Simulation summary

ordered CdSe<sub>0.5</sub>Te<sub>0.5</sub> (11-20) (space group #156), film 4.4 angstroms in thickness | PET-OMAD-S+D3(BJ) (machine-learned potential) | γ<sub>surf</sub> 0.43 J/m²
double perovskite strontium magnesium tungstate (space group #87), neutral Mg vacancy, relative to the pure elements, supercell of 40 atoms | DFT (PBE) (remark: doubtful) | formation enthalpy 8.83 eV
L10 NiCu, Al atom occupying a Ni lattice site, substitution level 1/16 | DFT (PBEsol) | substitution energy -1.64 eV
Al<sub>2</sub>GaN<sub>3</sub> (space group #3), O atom occupying a N lattice site (next to 2 Al and 2 Ga), substitution level 1/12 | r2SCAN meta-GGA | a-axis lattice constant 4.424 Å | unit-cell parameter b 4.430 Å | lattice constant c 6.987 Å | ⟨d⟩ from the doped site to its 4 NNs 1.986 Å | lattice volume change on a per-atom basis 0.916 %
ordered NiSi<sub>0.5</sub>Ge<sub>0.5</sub> (110) (space group #26), film 8.7 angstroms in thickness | rev-vdW-DF2 | calculated energy band gap 0.00 eV
wurtzite gallium monophosphide (11-20) (space group #186), film 5.7 angstroms in thickness | WC | IP 5.69 eV; vs observed: GaP (F-43m): ionisation energy 5.86 eV
titanium diantimonide (101) (space group #140), film 8.8 angstroms in thickness | r2SCAN meta-GGA | work function Φ 4.20 eV
famatinite Cu3SbS4 (space group I-42m) | r2SCAN meta-GGA | DOS within ~0.4 eV of E<sub>F</sub> 0.223 states/eV per atom
scandium monosulphide, (001) film, approx. thickness 8 Å, Sn instead of the outermost Sc | DFT (PBE) | calculated energy band gap 0.00 eV
delafossite CuInO2 (space group R-3m), Ge substituting for In, 1 in 7 | DFT (PBE) | calculated gap between the highest occupied and lowest unoccupied levels 0.000 eV
diamond cubic elemental silicon (111) (space group #227), 15.7 Å layer with hydrogen surface passivation | rSCAN | IP 4.92 eV
AuCd-type IrMo (001), film 9.6 angstroms in thickness | r2SCAN meta-GGA | γ<sub>surf</sub> 2.63 J/m²